Within HSE06, Ti4RuPd (P4/mmm) (-2% biaxial strain in the (001) plane) is found to have a computed band gap E_g of 0.00 eV. Within HSE06, B3Al3P2Sb4 (P3m1) is found to have a cell volume per atom of 19.6 Å³/atom. Within HISS, NaAgAl₂S₄ (No. 82) (-1% biaxial strain in the (001) plane) is found to have a cell volume per atom of 21.8 Å³/atom. Within r²SCAN, Y₂ZrScP₂ (No. 71) is found to have an electronic density of states near the Fermi level (within about 0.4 eV) of 0.968 states/eV per atom, a highest Γ-point phonon frequency of the simulation cell of 280.8 cm^-1 and an alloy formation enthalpy from the I4/mmm parent compounds YScP and YZrP of 26.66 meV/atom. Within r2SCAN+rVV10, V₆GeSn₅ (No. 156) (remark: doubtful: the run may have ended in a false, metastable or unconverged electronic or spin state) is found to have a magnetic moment per atom of 0.37 μB per atom. ScGe₂SbSe₂S₃ (No. 8) was studied in HSE06, where its mean separation ⟨d⟩ between selenium and its 4 closest neighbors equals 2.736 Å and its mean separation ⟨d⟩ between sulfur and its 4 closest neighbors equals 2.696 Å. NaGaPH (No. 156) was studied in HSE06, where its computed band gap E_g equals 2.65 eV. Within PBEsol, NaLiRb₂S₂ (No. 5) is found to have a ρ of 2.539 g/cm³, a mean distance to the closest neighbouring atom of 2.653 Å, a lattice parameter along the a axis of 7.987 Å, a lattice constant b of 6.484 Å, a unit cell dimension c of 6.718 Å and a cell angle beta (conventional cell) of 94.97 °. damiaoite (PtIn₂) was studied in HSE03+SOC (remark: without LO-TO splitting), where its ω_max(Γ) equals 137 cm^-1. LiCu₂VSe₃S (No. 8) was studied in PET-OMat-S (machine-learned potential), where its bulk modulus K equals 22 GPa. Within r2SCAN-L, CaRu2GeAs (I4mm) (+0.5% biaxial strain in the (100) plane) is found to have an electronic density of states near the Fermi level (within about 0.2 eV) of 0.558 states/eV per atom, an energy relative to the unstrained structure of 0.293 meV/atom and an average in-plane stress (σ_xx + σ_yy)/2 (tensile > 0) of 0.861 GPa. BaAu2In (R-3m) was studied in LDA, where its cell volume per atom equals 26.0 Å³/atom.